DFT results

Compound & Symmetry & Case & Functional & Remark & Result \\
\hline
4H-SiC & P6$_3$mc & C–Mg complex (CSi–MgSi), 4H polytype, charge -1, spin 1/2, on the quasi-cubic site of Si and the quasi-cubic site of Si, about C1 symmetry, nucleus: C with 3 Si at 1.82 to 1.83 Å and 1 Mg at 2.08 Å, 3.42 Å from the atom with the most spin & DD-PBE0 on HSE06 geometries & rough, as it's sensitive to the k-mesh & ¹³C Fermi contact term a 4.30 MHz; anisotropic ¹³C HFC A$_{aniso}$ (A∥ = A$_{iso}$ + 2A_aniso) 3.05 MHz \\
C & Fd-3m & Mg on C's site next to a vacancy of C, charge -1, spin 3/2, about C2h symmetry, nucleus: C with 4 C at 1.49 to 1.55 Å, 1.49 Å from the atom with the most spin, mean of 4 alike & hybrid DFT (HSE06) & the ground state is unsure & ¹³C Fermi contact term a -5.33 MHz; anisotropic ¹³C HFC A$_{aniso}$ (A∥ = A$_{iso}$ + 2A_aniso) 0.41 MHz; N↑ − N↓ in the atom's Voronoi cell -0.005 electrons; integrated s spin density inside the atomic PAW sphere -0.003 electrons; p-orbital spin population in the atom's PAW sphere -0.009 electrons \\